DFT results

1. SrNi2Cu (R-3m): r2SCAN meta-GGA states at the Fermi level 0.73 per eV per atom
2. CaNi₂Ga₂ (No. 129): r2SCAN meta-GGA width of hyperbolic range 0.00 eV, mean interband ε2 from 800 to 2500 nm 43
3. Ta₅GaSn₂ (No. 140): r2SCAN meta-GGA nearest neighbours (Ga–Ga) 2.59 Å, nearest neighbours (Ta–Ta) 2.59 Å, nearest neighbours (Ta–Ga) 2.75 Å, nearest neighbours (Ta–Sn) 2.80 Å
4. Ta3Rh (Pm-3n): r2SCAN meta-GGA colour CIELAB (L*) 84, colour CIELAB (a*) 0.00, colour CIELAB (b*) -3, colour CIELAB (C*) 3